Simulation summary

At the HSE06 level, the Al interstitial in TiZrPb2O6 (R3m) (remark: a lower state may be missing; a charge may not be stable; the host's gap is unsure; this method missed its lab check) shows a triple donor level (3+/2+) above Ev of 3.27 eV and a triple donor level (3+/2+) below Ec of 0.66 eV.
At the r2SCAN with HSE06 band edges level, Cr at the Al position in α-Al2O3 (R-3c) (remark: less sure for a partly filled d or f shell; the host's gap may be too narrow; this method missed its lab check) shows a donor level (+/0) above Ev of 1.97 eV, a donor level (+/0) below Ec of 6.14 eV, an acceptor level (0/-) above Ev of 6.38 eV and an acceptor level (0/-) below Ec of 1.73 eV.
According to G0W0@r2SCAN + r2SCAN relaxation energies, the P interstitial in cubic Y2O3 (remark: a lower state may be missing; an unsure finite-size correction; the host's gap may be too narrow; not converged with the cell's size; not checked against measurements) has a transition level (3+/+) above Ev of 3.54 eV.
At the HISS level, a vacancy of O in β-Ga2O3 (C2/m) (on the O site with 4 Ga neighbours at a mean 2.01 Å, net spin 0 μB at charge +2 and 1 μB at charge +1, in a metastable form at charge +1) (remark: one charge is never the lowest (negative U); this method missed its lab check) shows a double donor level (2+/+) above Ev of 4.72 eV and a double donor level (2+/+) below Ec of 0.67 eV.